Simulation summary

| compound | functional | adatom–Pt bond length (shortest) at the most stable site [angstrom] | z_ad − z_top(clean) at the lowest-energy site [angstrom] | Bader partial charge at the energetically preferred site [e] | absolute Hirshfeld spin moment of the adatom at its most stable site [Bohr magnetons] | E(hcp) − E(fcc) [eV] |
|---|---|---|---|---|---|---|
| isolated Ta adatom on Pt(111) under 3% biaxial tensile strain | PBEsol | 2.36 | 1.49 | 1.36 | 0.00 | 0.028 |